{"formula": "bare Ir(111)", "case": "surface Ir atom (bonded to 9 Ir, and to C of the adsorbate; 0.1 Å above the adsorbate-free surface's top heavy atom) beside the adsorbed product of the step Cu(acac)2 → Cu(acac)* + acac*, coverage 0.98 per nm²", "xc": "r²SCAN ΔSCF on r²SCAN+rVV10 geometries", "remark": "its lab check passed, but had no case like this; the product may have lower forms", "Ir 4f7/2 binding energy (referenced to the Fermi level, calibrated to one measured line) [eV]": 60.56, "XPS chemical shift of Ir 4f7/2 from the substrate component [eV]": -0.24, "initial-state contribution to the substrate-referenced iridium 4f7/2 binding-energy shift [eV]": -0.35, "Ir 4f7/2 final-state shift vs. the substrate line [eV]": 0.11}